Computed values

* Mg23SrO24 [Cmmm, #65], ion: H, by: interstitial, directions: 1: r²SCAN (on a learned potential's structures, which DFT didn't relax again where its forces were small, with any size correction from that potential's own relaxations) diffusion barrier of interstitial hydrogen along the most favourable path 0.1 eV